DFT results

## Fe$_{2}$GaLaSn$_{2}$ (space group No. 11)
PBE results
net moment: 0.00 μB/atom

## Fe$_{6}$Si$_{6}$Zr (space group No. 65), uniaxial [1$\bar{1}$00] strain of +0.75%
r2SCAN results
net moment: 0.00 μB/atom

## LaNaO$_{6}$Ru$_{2}$ (space group No. 121)
LAK results
net moment: 0.40 μB/atom

## CdNi2O4 (space group Fd-3m)
PBEsol results
net moment: 0.28 μB/atom

## trigonal ReMo₂S₆ (space group P3m1)
PBE+D3(BJ) results
net moment: 0.06 μB/atom

## manganese aluminum (space group No. 221)
PBEsol results
net moment: 0.93 μB/atom

## O$_{5}$RbV$_{2}$ (space group No. 59)
PBE+U results
remark: doubtful: a reported test of magnetic order or of stability may not show what is said of it
net moment: 0.12 μB/atom

## AgAuRh$_{2}$ (space group No. 10), cell parameters taken from Pt$_{2}$AuAg
PBEsol results
net moment: 0.00 μB/atom

## NaMn5F12 (space group Cmmm)
PBE+U results
net moment: 1.33 μB/atom

## Ru$_{3}$Si$_{3}$VZr$_{2}$ (space group No. 38)
SCAN results
net moment: 0.15 μB/atom

## CrVO4-type iron vanadate, shear strain of +2.25% between the [001] and [010] directions
PBE results
remark: not the ground state
net moment: 0.83 μB/atom

## Nb3Co3Ge2Si (space group P-62m), -2% biaxial strain in the (10-10) plane
LDA results
net moment: 0.00 μB/atom